trigonal Nb2Ta3TiC6 (P3m1) by HSE06 (remark: doubtful: it includes the strain energy of another functional's geometry) -> heat of formation -0.79 eV/atom
Mg2BiN3 (Cmc21) by r²SCAN (remark: doubtful: two programs disagree under PBEsol) -> heat of formation -0.20 eV/atom
tetragonal Pd4Sc3Y (P4/mmm) by MS-B86bl (remark: doubtful: it includes the strain energy of another functional's geometry) -> heat of formation -0.91 eV/atom
orthorhombic FeMnB2 (Imm2) by PBEsol -> heat of formation -0.31 eV/atom